Computed values

| formula | space group | case | method | ionization potential [eV] |
|---|---|---|---|---|
| (10-1) BeGa2O4 surface | No. 11 | - | r2SCAN | 6.67 |
| (001) Y2HfS5 surface | No. 62 | - | r2SCAN+rVV10 | 6.44 |
| (0001) MgS2O6Cl2 surface | No. 147 | - | r2SCAN+rVV10 | 8.07 |
| (101) ZnSiS3 surface | No. 136 | - | r2SCAN | 6.60 |
| NiMoN2 | P63/mmc | (11-24) surface | r2SCAN | 4.53 |
| (0001) ilmenite FeTiO3 surface | No. 148 | - | r2SCAN | 4.02 |
| InN | R3m | (11-20) surface | r2SCAN | 5.38 |
| (110) MgGa2O4 surface | No. 91 | - | r2SCAN | 6.61 |